{"formula": "Hf₀.₇₇Al₀.₂₃O₀.₈₈₄N₀.₆₆₇ glass", "xc": "r2SCAN", "remark": "a learned potential made the glass", "static dielectric constant": 21.8}